First-principles data

amorphous InGaZnO4, O atom (bonded to 1 In, 1 Ga and 2 Zn; 3.00 Å from the defect) at interstitial H (charge +1; as a hydroxyl; nearest metals Ga at 2.4 Å, Zn at 2.5 Å, In at 2.7 Å, Ga at 2.8 Å and In at 3.1 Å)
functional: LAK on r²SCAN geometries
remark: such values missed their lab check; a learned potential made the glass; the sign means little, as η is near 1
¹⁷O C_Q: -1.18 MHz